Calculated properties

Compound	System	Functional	Remark	Result
amorphous SiO2 with 4.1 OH per nm²	1,2-ethanedithiol adsorbed, 1.45 nm² cell	transition-state theory on r2SCAN+rVV10	not checked against measurements; one patch of a glass that a learned potential made; the slab has a lower form	Arrhenius parameter E_a of molecular desorption at 250 °C 0.78 eV; log10 of the attempt frequency for molecular desorption in s⁻¹ at 250 °C 16.5; 150 °C rate constant for desorption as the intact molecule, as log10(k/s⁻¹) 7.2; 250 °C rate constant for desorption as the intact molecule, as log10(k/s⁻¹) 9.0; 350 °C rate constant for desorption as the intact molecule, as log10(k/s⁻¹) 10.2; 450 °C rate constant for desorption as the intact molecule, as log10(k/s⁻¹) 11.1
H/Si(110) (H-capped everywhere but the reacting site)	band of the bend of GeH bonded to Ge and two Si (2 modes per cell) at the reacting site after the step SiH2Cl2(g) → SiHCl2* + H* (at two bonded surface atoms (bare Ge and bare Ge)), supercell cross-section 1.3 nm²	PBEsol	not checked against measurements; the product may have lower forms; rough, from few k-points	in-plane IR intensity per cell (x + y) 570 km/mol